First-principles data

According to PET-OMat-S (machine-learned potential), Sn3Ge4S7 (space group C2/m) has a volume of 22.3 Å³ per atom. According to rev-vdW-DF2, trigonal PbHfCSn (space group P3m1) has a volume of 22.6 Å³ per atom. At the r²SCAN level, Si8C5Ge3 (space group Pm) (at 10 GPa) shows a volume of 12.6 Å³ per atom. According to GGA-PBEsol, rhombohedral ScVAs$_{2}$ (space group R$\bar{3}$m) has a volume of 17.7 Å³ per atom.